In2SbF, sheet
functional: RPBE
remark: doubtful
hole effective mass (harmonic mean over directions): 0.088 m0

c-BAs, +1.12% [110]/[001] shear strain
functional: DFT (PBEsol)
hole effective mass (harmonic mean over directions): 0.230 m0
strain energy per atom: 0.795 meV atom⁻¹
τ: 1.665 GPa

InAlPAs [Pm], +1.5% uniaxial strain along [010]
functional: r2SCAN meta-GGA
hole effective mass (harmonic mean over directions): 0.238 m0
strain energy per atom: 1.717 meV atom⁻¹
applied uniaxial stress (σ > 0 for tension): 1.509 GPa

tetragonal BiOI
functional: PBE+D3(BJ)
hole effective mass (harmonic mean over directions): 0.618 m0

AlBN2 [No. 187]
functional: PBE+D3(BJ)
remark: doubtful
hole effective mass (harmonic mean over directions): 1.909 m0

HgTe [P3221]
functional: DFT-LDA
hole effective mass (harmonic mean over directions): 0.946 m0
observed: HgTe (F-43m): hole mass 0.4 m_e (weighted average)

BeZnSnGeP4 [I-4]
functional: DFT-LDA
hole effective mass (harmonic mean over directions): 0.215 m0

ordered WSe0.5Te1.5 [No. 187], ordered P3m1 structure with 0% unlike-atom pairs
functional: DFT-LDA
hole effective mass (harmonic mean over directions): 0.602 m0

PbTlI3 [No. 221]
functional: DFT-LDA
hole effective mass (harmonic mean over directions): 0.087 m0

Zn2Ca2S3Se [No. 156]
functional: PBE+D3
hole effective mass (harmonic mean over directions): 0.483 m0

ordered Ge0.5Si2.5N4 [No. 6], -3.6% biaxial strain in (001), no Poisson relaxation
functional: DFT (PBE)
hole effective mass (harmonic mean over directions): 1.440 m0
strain energy per atom: 50.52 meV atom⁻¹
avg. in-plane stress (+ = tension): -21.67 GPa

NbTl3Se4 [No. 217]
functional: revTPSS
hole effective mass (harmonic mean over directions): 0.667 m0

HfSn2GeN4 [No. 8]
functional: DFT (PBE)
hole effective mass (harmonic mean over directions): 0.589 m0

ordered AlAs0.75Sb0.25 [No. 38]
functional: DFT (PBEsol)
hole effective mass (harmonic mean over directions): 0.217 m0
VRH shear modulus G: 35.98 GPa
E_Hill: 91.36 GPa
VRH Poisson's ratio: 0.270
Vickers hardness predicted by an empirical model: 5.432 GPa

InAlO3 [R3c]
functional: DFT (PBE)
hole effective mass (harmonic mean over directions): 2.664 m0

ordered Cd0.5Hg0.5I2 [No. 115]
functional: vdW-DF
hole effective mass (harmonic mean over directions): 0.897 m0
VRH shear modulus G: 3.71 GPa
E_Hill: 9.97 GPa
C11: 25.13 GPa
C12: 2.48 GPa

M'-LuTaO4 [P2/c], +2% biaxial strain in the (001) plane
functional: DFT (PBEsol)
remark: doubtful
hole effective mass (harmonic mean over directions): 1.904 m0

ordered AlP0.5As0.5 [No. 160]
functional: r2SCAN meta-GGA
hole effective mass (harmonic mean over directions): 0.312 m0

SnLi4S3O [No. 36]
functional: RPBE
hole effective mass (harmonic mean over directions): 0.993 m0

ScInN2 [R-3m]
functional: DFT-LDA
hole effective mass (harmonic mean over directions): 0.406 m0

AlScGaInO6 [No. 8], +1.5% biaxial strain in (001), no Poisson relaxation
functional: DFT (PBEsol)
remark: doubtful
hole effective mass (harmonic mean over directions): 3.284 m0

Ti2SrBaO6 [No. 8], +1.5% [100]/[010] shear strain
functional: optB86b-vdW
remark: doubtful
hole effective mass (harmonic mean over directions): 1.249 m0

GaB2AsSb2 [Imm2]
functional: DFT (PBEsol)
remark: doubtful: the gap is so narrow that the bands may be inverted
hole effective mass (harmonic mean over directions): 0.166 m0

high quartz (SiO2), +2.4% biaxial strain in (0001), no Poisson relaxation
functional: DFT (PBEsol)
remark: doubtful
hole effective mass (harmonic mean over directions): 2.992 m0
strain energy per atom: 13.73 meV atom⁻¹

KCaCO3F [P-6m2], +1% biaxial strain in the (0001) plane
functional: vdW-DF-cx
remark: doubtful
hole effective mass (harmonic mean over directions): 1.488 m0

ordered GeS0.5Se0.5 [No. 31]
functional: DFT (PBE)
hole effective mass (harmonic mean over directions): 0.307 m0

AlYLa2O6 [No. 156]
functional: DFT (PBE)
hole effective mass (harmonic mean over directions): 3.810 m0

RbCuMnS2 [I-4m2], +0.5% biaxial strain in the (100) plane
functional: DFT (PBEsol)
hole effective mass (harmonic mean over directions): 1.106 m0
maximum local spin moment: 3.615 Bohr magnetons
strain energy per atom: 0.182 meV atom⁻¹
avg. in-plane stress (+ = tension): 0.426 GPa

Zn2MnS3 [No. 119]
functional: DFT (PBE)
remark: doubtful
hole effective mass (harmonic mean over directions): 2.653 m0

GeSi2O6 [No. 5], [001] axis strained uniaxially by -0.8%
functional: DFT (PBE)
remark: doubtful
hole effective mass (harmonic mean over directions): 3.402 m0

SnZrHf2O8 [No. 1], [001] axis strained uniaxially by +0.8%
functional: vdW-DF-C09
remark: doubtful
hole effective mass (harmonic mean over directions): 2.518 m0

AuBr [No. 138]
functional: GLLB-SC
hole effective mass (harmonic mean over directions): 0.742 m0